First-principles data

With r2SCAN meta-GGA, we obtain for a palladium-for-cobalt substitution (PdCo) in Fe7Co2PtNi4 (space group No. 10) (substitution level 1/4) a density of states within about 0.4 eV of the Fermi level of 0.681 states/eV per atom, a spin polarisation near the Fermi level of -62.04 %, a net spin moment of the cell of 52.95 μB and a largest spin moment on one atom of 3.128 μB.
Calculations on a neutral Ir vacancy (site 3 of 3) in MoIr5Al4 (space group P4/mmm) (40-atom cell) with OFR2 yield a density of states within about 0.4 eV of the Fermi level of 0.275 states/eV per atom.
Calculations on Pt4Cu2Al9 (space group No. 2) with r2SCAN+rVV10 yield a density of states within about 0.4 eV of the Fermi level of 0.203 states/eV per atom.
With optB88-vdW, we obtain for a bismuth-for-tellurium substitution (BiTe) in 1T-SiTe2 (substitution level 1/36) (remark: doubtful) a density of states within about 0.4 eV of the Fermi level of 0.442 states/eV per atom.
Calculations on inverse Heusler Fe2CoSi (space group F-43m) with DFT (PBEsol) yield a density of states within about 0.4 eV of the Fermi level of 0.572 states/eV per atom, a spin polarisation near the Fermi level of 6.09 % and a largest spin moment on one atom of 2.630 μB.
Calculations on a neutral In vacancy (9-fold site) in Y3AgIn5 (space group P31m) (27-atom cell) with vdW-DF yield a density of states within about 0.4 eV of the Fermi level of 0.488 states/eV per atom.
Calculations on MnNiCu2 (space group No. 119) with r2SCAN meta-GGA yield a density of states within about 0.4 eV of the Fermi level of 0.389 states/eV per atom, a spin polarisation near the Fermi level of -13.62 % and a largest spin moment on one atom of 3.814 μB.
Calculations on a tin-for-niobium substitution (SnNb) in TaNbC2 (space group No. 187) (substitution level 1/8) with DFT-LDA (remark: doubtful) yield a density of states within about 0.4 eV of the Fermi level of 0.353 states/eV per atom.